DFT results

When ZrTiGa in P4/nmm is calculated with r²SCAN, the R at λ = 450 nm is 47 %, the R at λ = 550 nm is 48 %, the R at λ = 633 nm is 50 % and the R at λ = 650 nm is 50 %.
When ScCu₆Si₂ in P4/mmm, #123 is calculated with r²SCAN, the R at λ = 450 nm is 50 %, the R at λ = 550 nm is 46 %, the R at λ = 633 nm is 61 % and the R at λ = 650 nm is 62 %.
We ran r²SCAN on HfNb2C2 in Immm and found that its R at λ = 450 nm is 45 %, its R at λ = 550 nm is 46 %, its R at λ = 633 nm is 47 % and its R at λ = 650 nm is 47 %.
We ran r²SCAN on Rh₃Pt₃Zn₂ in Pmmm, #47 and found that its R at λ = 450 nm is 63 %, its R at λ = 550 nm is 75 %, its R at λ = 633 nm is 78 % and its R at λ = 650 nm is 78 %.
We ran r²SCAN on HfRu₄Ga₃ in Pmmm, #47 and found that its R at λ = 450 nm is 44 %, its R at λ = 550 nm is 41 %, its R at λ = 633 nm is 36 % and its R at λ = 650 nm is 35 %.
We ran r²SCAN on CaLa2Au2 in P4/mbm and found that its R at λ = 450 nm is 49 %, its R at λ = 550 nm is 62 %, its R at λ = 633 nm is 61 % and its R at λ = 650 nm is 62 %.
We ran r²SCAN on La₂Ni₃CuSi₄ in P-4m2, #115 and found that its R at λ = 450 nm is 42 %, its R at λ = 550 nm is 41 %, its R at λ = 633 nm is 45 % and its R at λ = 650 nm is 46 %.
We ran r²SCAN on Y4AgZnAl2 in R-3m and found that its R at λ = 450 nm is 51 %, its R at λ = 550 nm is 50 %, its R at λ = 633 nm is 54 % and its R at λ = 650 nm is 54 %.
When Sc₆CO₂N₂ in C2/m, #12 is calculated with r²SCAN, the R at λ = 450 nm is 27 %, the R at λ = 550 nm is 27 %, the R at λ = 633 nm is 33 % and the R at λ = 650 nm is 35 %.
We ran r²SCAN on YSc₃Pt₂ in Pmc2₁, #26 and found that its R at λ = 450 nm is 40 %, its R at λ = 550 nm is 48 %, its R at λ = 633 nm is 52 % and its R at λ = 650 nm is 52 %.
When Ta₂Pd₈Ga in Immm, #71 is calculated with r²SCAN, the R at λ = 450 nm is 58 %, the R at λ = 550 nm is 56 %, the R at λ = 633 nm is 55 % and the R at λ = 650 nm is 55 %.
We ran r²SCAN on TaCu₄Au₅ in P4/mmm, #123 and found that its R at λ = 450 nm is 55 %, its R at λ = 550 nm is 62 %, its R at λ = 633 nm is 67 % and its R at λ = 650 nm is 70 %.
When BaScB12 in Fm-3m is calculated with r²SCAN, the R at λ = 450 nm is 30 %, the R at λ = 550 nm is 33 %, the R at λ = 633 nm is 32 % and the R at λ = 650 nm is 31 %.
When Sc3NiC4 in Immm is calculated with r²SCAN, the R at λ = 450 nm is 36 %, the R at λ = 550 nm is 43 %, the R at λ = 633 nm is 46 % and the R at λ = 650 nm is 46 %.
When Ca3Au2Zn3 in Cmcm is calculated with r²SCAN, the R at λ = 450 nm is 58 %, the R at λ = 550 nm is 65 %, the R at λ = 633 nm is 64 % and the R at λ = 650 nm is 65 %.
When ZrNiPdZn in F-43m, #216 is calculated with r²SCAN, the R at λ = 450 nm is 43 %, the R at λ = 550 nm is 46 %, the R at λ = 633 nm is 39 % and the R at λ = 650 nm is 38 %.